First-principles data

Calculations on Zn2Ca (Fd-3m, No. 227) with GGA-PBEsol yield an electronic density of states near the Fermi level (within about 0.2 eV) of 0.530 states/eV per atom, a free-carrier plasma energy averaged over all directions of 5.866 eV and a bulk resistivity × MFP, directional mean of 10.65 10⁻¹⁶ Ω m².
Calculations on zinc metagermanate (ZnGeO3) (C2/m, No. 12) with HSE yield a calculated electronic band gap of 3.5 eV.